When CsW2Mo2Cl13 [#5] is calculated with r²SCAN+U+rVV10, the crystal density is 4.12 g/cc.

When Re3Os4Pd [#187] (without spin polarization) is calculated with r²SCAN, the crystal density is 20.75 g/cc, the cohesive energy is 7.40 eV per atom and the N(EF) is 0.55 per eV per atom.

We ran r²SCAN+rVV10 on K3TiS4 [#143] and found that its crystal density is 2.14 g/cc and its cohesive energy is 3.90 eV per atom.

When KRaCl3 [#63] is calculated with r²SCAN+rVV10, the crystal density is 3.76 g/cc, the energy above the convex hull of competing phases is 48 meV/atom and the cohesive energy is 3.96 eV per atom.

We ran r²SCAN on Cu3Au2O6 [#5] and found that its crystal density is 8.12 g/cc, its energy above the convex hull of competing phases is 70 meV/atom and its cohesive energy is 3.66 eV per atom.

We ran r²SCAN+rVV10 on low-temperature CrI3 and found that its crystal density is 5.27 g/cc, its energy above the convex hull of competing phases is -200 meV/atom and its cohesive energy is 2.67 eV per atom. Measurements on CrI3 (hexagonal) find a density of 5.32 g/cm³. Measurements on CrI3 (phase not stated) find a cohesive energy of 2.39 eV per atom (heats of formation).

When Cd2MnOsO6 [#11] is calculated with r²SCAN, the crystal density is 8.36 g/cc, the energy above the convex hull of competing phases is 69 meV/atom and the cohesive energy is 4.46 eV per atom.

We ran GGA-PBE on gamma-CsPbI3 and found that its crystal density is 4.76 g/cc, its energy above the convex hull of competing phases is 10 meV/atom and its cohesive energy is 2.56 eV per atom.

We ran r²SCAN on SmAg5Sb2 [#129] and found that its crystal density is 9.09 g/cc, its energy above the convex hull of competing phases is 18 meV/atom and its N(EF) is 0.20 per eV per atom.

We ran r²SCAN on Rb3K2I5 [C2/m] and found that its crystal density is 2.97 g/cc, its energy above the convex hull of competing phases is 45 meV/atom and its cohesive energy is 2.70 eV per atom.

When alpha-GeSe [Pnma] is calculated with GGA-PBE, the crystal density is 5.11 g/cc, the energy above the convex hull of competing phases is -26 meV/atom and the cohesive energy is 3.40 eV per atom. In experiments on GeSe (Pnma), the density is 5.6 g/cm³ and the cohesive energy is 642 kJ/mol (heats of formation).

We ran r²SCAN on Pt2AgCd7 [#166] and found that its crystal density is 8.87 g/cc, its energy above the convex hull of competing phases is 71 meV/atom, its cohesive energy is 2.36 eV per atom and its N(EF) is 0.50 per eV per atom.

When Sr2BN2Br [#166] is calculated with r²SCAN, the crystal density is 3.74 g/cc, the energy above the convex hull of competing phases is -49 meV/atom and the cohesive energy is 5.06 eV per atom. In experiments on Sr2BN2Br (trigonal), the density is 3.77 g/cm³ (X-ray density).

We ran r²SCAN+U on CsFeTiO4 [#166] and found that its crystal density is 3.30 g/cc and its energy above the convex hull of competing phases is 56 meV/atom.

When Ag2Fe3O2F7 [#123] is calculated with r²SCAN+U, the crystal density is 5.07 g/cc.

We ran r²SCAN+rVV10 on HfZr2Se4S2 [#164] and found that its crystal density is 5.57 g/cc and its energy above the convex hull of competing phases is 12 meV/atom.

When VTcBr6 [P42/m] is calculated with r²SCAN+U+rVV10, the crystal density is 4.55 g/cc and the energy above the convex hull of competing phases is -17 meV/atom.

When InBF4 [#88] is calculated with GGA-PBE, the crystal density is 3.39 g/cc, the energy above the convex hull of competing phases is 9 meV/atom and the cohesive energy is 4.75 eV per atom.

We ran r²SCAN on Ba2Fe2O5 [#55] and found that its crystal density is 6.04 g/cc, its energy above the convex hull of competing phases is -2 meV/atom and its cohesive energy is 5.39 eV per atom.

We ran r²SCAN on K2PdRhF6 [#87] and found that its crystal density is 4.41 g/cc, its energy above the convex hull of competing phases is 78 meV/atom and its cohesive energy is 3.79 eV per atom.

We ran GGA-PBE on TmNi2Al3 [#191] and found that its crystal density is 6.47 g/cc, its energy above the convex hull of competing phases is -7 meV/atom and its N(EF) is 0.39 per eV per atom.

When LaPd2Al2 [#129] is calculated with r²SCAN, the crystal density is 6.83 g/cc, the energy above the convex hull of competing phases is -1 meV/atom, the cohesive energy is 4.75 eV per atom and the N(EF) is 0.71 per eV per atom.

When Ti3Fe3C [#227] is calculated with r²SCAN, the crystal density is 6.01 g/cc, the energy above the convex hull of competing phases is 50 meV/atom, the cohesive energy is 5.51 eV per atom and the N(EF) is 0.65 per eV per atom.

When CrRuP4 [#10] is calculated with r²SCAN+rVV10, the crystal density is 5.23 g/cc, the energy above the convex hull of competing phases is 66 meV/atom and the cohesive energy is 4.64 eV per atom.

We ran r²SCAN+rVV10 on Ta3VS6 [P6322] and found that its crystal density is 7.50 g/cc, its energy above the convex hull of competing phases is -47 meV/atom, its cohesive energy is 6.22 eV per atom and its N(EF) is 0.05 per eV per atom.

We ran r²SCAN+U on MnTeO4 [#82] and found that its crystal density is 2.96 g/cc.

We ran r²SCAN on Sc2CrGa3 [#194] and found that its crystal density is 5.65 g/cc, its energy above the convex hull of competing phases is 21 meV/atom, its cohesive energy is 3.87 eV per atom and its N(EF) is 0.24 per eV per atom.

When CsRbPa2S6 [P21/m] is calculated with r²SCAN+rVV10, the crystal density is 4.85 g/cc, the energy above the convex hull of competing phases is 47 meV/atom and the cohesive energy is 5.16 eV per atom.

When NaVN2 [#92] is calculated with GGA-PBE, the crystal density is 3.00 g/cc and the cohesive energy is 4.99 eV per atom.

We ran r²SCAN on Li2CrMn3As3 [#12] and found that its crystal density is 4.67 g/cc and its cohesive energy is 3.32 eV per atom.

When MnPt3Zn2 [#123] is calculated with GGA-PBE, the crystal density is 14.60 g/cc, the energy above the convex hull of competing phases is 2 meV/atom, the cohesive energy is 4.32 eV per atom and the N(EF) is 0.28 per eV per atom.

We ran r²SCAN on Na2Ga2As2O [R3m] and found that its crystal density is 4.26 g/cc, its energy above the convex hull of competing phases is 3 meV/atom and its cohesive energy is 3.30 eV per atom.